Simulation summary

* Zn$_{2}$Sn$_{2}$As$_{3}$Sb in C2, -0.8% biaxial strain in the (001) plane: DFT-r2SCAN a 13.28 Å, b 5.928 Å, lattice constant c 6.013 Å, calculated density 5.596 g/cm^3, avg. NN distance r$_{NN}$ 2.519 Å, shortest center-to-vertex distance in the Zn coordination polyhedron 2.458 Å
* Ga$_{3}$BN$_{2}$P$_{2}$ in P$\bar{4}$m2: DFT-HSE06 wavenumber of the lowest-lying optical phonon at the Brillouin zone centre (negative if imaginary) 124.5 cm-1
* Ti$_{4}$MoS$_{5}$Se$_{5}$ in P3m1: rVV10 ΔH$_{f}$ -1.1 eV/atom
* RhPt2Si in C2/m: DFT-PBEsol elastic-constant Debye temperature T$_{D}$ 309.0 K
* Li$_{2}$CaTiO$_{4}$ in I$\bar{4}$2m: DFT-PBEsol static dielectric constant 11
* tetragonal zirconia, at 15 GPa: WC theoretical band gap E$_{g}$ 4.0 eV; vs expt.: ZrO2 (tetragonal, P42/nmc) at ambient pressure: band gap = 5.8 eV
* TiCoSi in P$\bar{6}$2m, +2.4% uniaxial strain along [11-20]: HISS electronic density of states near the Fermi level (within about 0.2 eV) 0.360 states/eV per atom, strain energy per atom 6.841 meV per atom, uniaxial stress (+ tensile, − compressive) 7.196 GPa
* MgAs$_{2}$O$_{6}$ in C2/m: HISS+SOC theoretical band gap E$_{g}$ 6.0 eV
* CdHgC$_{4}$N$_{4}$S$_{4}$ in I$\bar{4}$: DFT-r2SCAN average volume per atom 20 Å³ per atom
* Hg2Zn3S3Te2 in R3m: DFT-r2SCAN calculated density 6.178 g/cm^3, avg. NN distance r$_{NN}$ 2.452 Å, a 4.139 Å, lattice constant c 51.56 Å, mean bond length between the Hg site and its 4 nearest neighbours 2.665 Å
* TaV$_{2}$Ru$_{3}$Co$_{3}$Pt$_{3}$ in P$\bar{1}$: DFT-r2SCAN electronic density of states near the Fermi level (within about 0.4 eV) 0.709 states/eV per atom, maximum phonon frequency at Γ (simulation cell) 268.7 cm-1, formation energy referenced to the Pmmm phases of VRuCoPt and TaRuCoPt 11.95 meV per atom
* aluminum tantalate (AlTaO$_{4}$) in I4$_{1}$md: DFT-r2SCAN wavenumber of the lowest-lying optical phonon at the Brillouin zone centre (negative if imaginary) 107.2 cm-1, direction-averaged optical dielectric constant 4.304, n$_{∞}$ (orientational average) 2.075, optical anisotropy Δn (n$_{e}$ − n$_{o}$) 0.027
* BaAgAuS$_{2}$ in Cmme: DFT-r2SCAN CBM effective mass 0.50 m_0
* Mg$_{2}$LaPtGa in I4mm: DFT-PBEsol ΔH$_{f}$ -0.6 eV/atom
* Hg$_{4}$Be$_{3}$Se$_{2}$Te$_{5}$ in R3m: DFT-PBEsol (remark: without LO-TO splitting) maximum zone-center phonon frequency (no LO-TO splitting) 510 cm-1
* BaCa$_{2}$P$_{2}$ in P$\bar{3}$m1, -1.5% uniaxial strain along [11-20]: DFT-HSE06 theoretical lowest direct band-gap energy E$_{dir}$ 2.216 eV, strain energy per atom 1.345 meV per atom, uniaxial stress (+ tensile, − compressive) -0.840 GPa